| formula | symmetry | case | functional | remark | result |
|---|---|---|---|---|---|
| Si dangling bond (backed by two O and one Ge) near the interface of SiO2 on Ge(001) | - | 1.1 Å into the amorphous SiO2 from interface 2, total charge 0, reaction: Si-H → bare Si + H in a nearby bond | HSE06 | one path at one site in one model; a route with other bond changes is lower; this method missed its lab check | activation energy of the forward reaction 3.47 eV; E$_{TS}$ − E$_{FS}$ 0.96 eV |
| SiHCH$_{2}$CHCH$_{2}$* → CH$_{2}$CHCH$_{2}$* + SiH* reaction on silicon-terminated MnP-type RhSi(011) (axes b < a < c) | - | - | harmonic transition-state theory on r2SCAN+rVV10//rev-vdW-DF2 | the same calculation in rev-vdW-DF2 missed its lab check on barriers | log₁₀ of the forward rate constant k$_{f}$ (s⁻¹) at 200 °C 9.0; log₁₀ of the forward rate constant k$_{f}$ (s⁻¹) at 300 °C 10.0; log₁₀ of the forward rate constant k$_{f}$ (s⁻¹) at 400 °C 10.7; log10 of the reverse rate coefficient in s⁻¹ per surface site at 300 °C, for unit coverages of the reacting species 11.3 |
| cubic boron arsenide | - | hydrogen–carbon complex (H$_{i}$–C$_{As}$), ground-state structure at each charge state q | r²SCAN | not checked against measurements | acceptor ionization energy (1-/0) 0.84 eV; pressure coefficient of ε(0/-1) − E$_{V}$ 9 meV/GPa; pressure coefficient of E$_{C}$ − ε(0/-1) -16 meV/GPa |
| monoclinic hafnia | No. 14 | iron substituting for hafnium (Fe$_{Hf}$), charge 0, spin 2, about C1 symmetry, nucleus: O with 1 Fe at 1.89 Å and 2 Hf at 2.08 to 2.09 Å, 1.89 Å from the atom with the most spin | DD-PBE0 on HSE06 geometries | the ground state is unsure | isotropic hyperfine interaction with the oxygen-17 nucleus -4.58 MHz; ¹⁷O dipolar hyperfine coupling T (A∥ = a$_{iso}$ + 2T) 4.28 MHz; eQV_zz/h at the ¹⁷O nucleus -6.34 MHz; ∫(ρ↑ − ρ↓) dV over the atom's Voronoi cell -0.043 electrons |
| NEt3 adsorbed on bare Cu2O(111) | - | molecularly adsorbed at 0.81 per nm² | HSE06-D3//r2SCAN+rVV10 | - | E$_{ads}$ (negative for stable adsorption) -1.87 eV |
| water-solvated [RuF(OH)$_{2}$(H$_{2}$O)$_{3}$] complex | - | spin-1/2 octahedral complex | B3LYP-D4/C-PCM with 12 explicit outer waters | - | average first-shell Ru–F distance 2.077 Å; mean Ru–OH bond distance 1.979 Å; d$_{avg}$(Ru–OH₂) 2.115 Å; number of hydrogen bonds donated to outer-sphere water molecules 8; number of H-bonds accepted by the solute from the outer waters 5 |
| a-InGaZnO$_{4}$ model prepared by cooling at 3 K/ps | - | O atom (bonded to 1 In, 1 Ga and 2 Zn; 2.72 Å from the defect) at interstitial H (charge -1; as H on metal; nearest metals In at 1.9 Å, In at 2.0 Å, Ga at 2.7 Å, Ga at 2.8 Å and Zn at 3.0 Å) | LAK on r2SCAN geometries | such values missed their lab check; a learned potential made the glass; usually not the lowest form at this charge | oxygen-17 quadrupolar coupling C_Q -3.39 MHz |
| Ru2Al3 | I4/mmm | Os2Al3-type structure, in tension along [100], other stresses relaxed | RPBE | the same calculation in r2SCAN missed its lab check | ideal tensile strength (first maximum of the true stress) 18.9 GPa |
| gas-phase dissociative electron attachment e⁻ + SnMe(SiH3) → SnMe + SiH3⁻ | - | - | ωB97M-V//ωB97X-D3(BJ) | not checked against measurements | 0 K thermochemical threshold energy 0.75 eV |
| c-C(CH$_{2}$CH$_{3}$)(O)CCCCH/Ru(10$\bar{1}$5) | - | - | optB88-vdW//rev-vdW-DF2 | the same calculation in rev-vdW-DF2 missed its lab check | E$_{f}$ [CH$_{4}$(g)/H$_{2}$O(g)/H$_{2}$(g) reference] 6.70 eV |
| 180° domain wall parallel to (10$\bar{1}$0) in CuBr (wurtzite, P6_3mc) | - | zigzag inversion domain boundary of IDB* type, (0001) biaxial strain of +3% | r2SCAN+rVV10 | - | average copper bond length within a domain 2.458 Å; ⟨d(Cu)⟩ at the DW 2.465 Å; average bond distance around Cu in the transition state of domain-wall migration 2.464 Å |
| zinc-blende gallium antimonide | - | zinc substituting for gallium (Zn$_{Ga}$), net charge -1 per defect, number density 1 x 10^20/cm^3, scattering by free charge carriers excluded | r2SCAN + T-matrix and Boltzmann transport | this method missed its lab check on dopants that give free carriers; the defect's scattering is probably a little low | 300 K lattice thermal conductivity with phonon MFPs boundary-limited to 20 nm 4.36 W/(m K); 300 K lattice thermal conductivity with phonon MFPs boundary-limited to 100 nm 10.2 W/(m K); 300 K lattice thermal conductivity with phonon MFPs boundary-limited to 1000 nm 21.3 W/(m K) |